- HfAl2SnO6 in P4/mmm, No. 123: DFT-PBE calculated band gap 1.7 eV
- Co2CrFe3O8 in R-3m, -1.5% biaxial strain in the (0001) plane: DFT-PBE volume 10 Å³/atom
- InBe2N2Cl in P-6m2, No. 187, at the lattice parameters of Be2YN2Cl: RPBE (remark: doubtful) hole mass (harmonic mean over directions) 0.944 m_e
- Co2ThGe2 in P4/nmm, No. 129: SevenNet-0 (machine-learned potential) shear modulus (Hill average) 26.95 GPa, Young's modulus (Hill average) 75.99 GPa, elastic constant C11 176.5 GPa, elastic constant C12 105.7 GPa, elastic constant C13 133.4 GPa, elastic constant C33 167.8 GPa
- CrWO6, two-dimensional structure, in-plane εxx = εyy = +2%: DFT-PBE (remark: doubtful) ionization energy 9.0 eV
- ordered Hg0.5Cd0.5S in Cm, No. 8, at the lattice parameters of HgZnS2: DFT-PBE hole mass (harmonic mean over directions) 0.193 m_e
- Zr2FeLiO6 in Pmm2, No. 25, at p = 8 GPa: DFT (LDA) net moment 0.5 μB/atom
- Ge5Si9 in R3m, No. 160: PET-OMAD-S (machine-learned potential) volume 21 Å³/atom